Calculated properties

| formula | space group | functional | remark | result |
|---|---|---|---|---|
| LaCu2Sb2O4S2 | I4/mmm | r2SCAN+rVV10 | - | ε″ (interband, 0.5 eV) 8.5; ε″ (interband, 0.75 eV) 0.55; ε″ (interband, 1 eV) 0.86; ε″ (interband, 1.25 eV) 1.9; ε″ (interband, 1.5 eV) 1.7; ε″ (interband, 2 eV) 3.3 |
| TlMnScSe3 | Cmcm | r2SCAN+rVV10 | - | average electron effective mass 2.20 m_e |
| LaBN2 | P-1 | HSE | - | theoretical smallest valence-to-conduction band separation at the same k-point 3.41 eV; theoretical band gap with SOC 3.25 eV |
| CsAsF4 | P21 | r²SCAN | - | formation energy from the elements -2.6 eV/atom |
| Cu4HfS4 | I-42m | r2SCAN shifted to the HSE06 gap | - | long-wavelength refractive index 2.65; high-frequency dielectric constant ε∞ 7.04; index of refraction at 589 nm 2.85; Δn(λ → ∞) 0.027; birefringence at a wavelength of 589 nm 0.028; Abbe coefficient 10 |
| CsErSe2 | R-3m | HSE | 4f levels left out | theoretical electronic band gap 2.6 eV |
| trithiazyl trifluoride (N3S3F3) | R-3 | r2SCAN+rVV10 | - | electron occupation of the 2p subshell per nitrogen atom 3.7; DOS-weighted average of E − E_VBM over occupied N 2p states -2.27 eV; electron occupation of the 3p subshell per sulfur atom 2.3; DOS-weighted average of E − E_VBM over occupied S 3p states -4.66 eV; electron occupation of the 2p subshell per fluorine atom 5.3; DOS-weighted average of E − E_VBM over occupied F 2p states -4.45 eV |
| Zr5Si2Bi2 | Cmce | r²SCAN | - | average QTAIM atomic volume of Zr 16.4 Å^3; average QTAIM atomic volume of Si 22.8 Å^3; average QTAIM atomic volume of Bi 33.7 Å^3 |
| La2Ga4Al3 | Cmce | r²SCAN | - | shear modulus 49.8 GPa; Young's modulus (Y) 122 GPa; Poisson's coefficient ν 0.22; crystal density 5.66 g/cm³; bulk modulus under hydrostatic loading 73.2 GPa; A^U 0.04 |
| LiCoGa5 | P4/mmm | r²SCAN | - | reflectivity (450 nm) 60 %; reflectivity (550 nm) 59 %; reflectivity (633 nm) 63 %; reflectivity (650 nm) 63 % |
| K6O3F | P21/m | HSE | - | theoretical electronic band gap 0.0 eV |
| NaZnP | P4/nmm | r²SCAN | - | stiffness matrix element C11 116 GPa; stiffness matrix element C12 18.5 GPa; stiffness matrix element C13 24.3 GPa; stiffness matrix element C33 82.2 GPa; stiffness matrix element C44 28.0 GPa; stiffness matrix element C66 19.1 GPa |
| NaCu2NbS4 | Ama2 | r²SCAN | - | conduction-band density-of-states effective mass 3.4 m_e; effective conduction band density of states (300 K) 1.5e+20 per cm³; CB1–CB2 separation 0.00 eV; effective mass (holes) 2.0 m_e; density of states effective mass of holes 3.4 m_e; hole effective density of states (Nv) at room temperature 1.5e+20 per cm³ |
| ZrTaFe | Amm2 | r²SCAN | - | mean atomic volume 17 Å3/atom |
| TlCuZrTe2S | Cmcm | r2SCAN+rVV10 | - | fraction of incident sunlight absorbed by an opaque specimen 60 %; visible light transmission (VLT) through a 10 nm film 30 %; bandwidth of hyperbolic dispersion 0.00 eV; interband ε2 averaged over 800–2500 nm 6.8 |
| Na3Y2PuO6 | C2/m | r²SCAN | - | conduction-band density-of-states effective mass 20 m_e; effective conduction band density of states (300 K) 2.3e+21 per cm³; CB1–CB2 separation within the CBM spin channel 0.21 eV; density of states effective mass of holes 24 m_e; hole effective density of states (Nv) at room temperature 2.9e+21 per cm³; VB1–VB2 splitting in the spin channel of the VBM 0.08 eV |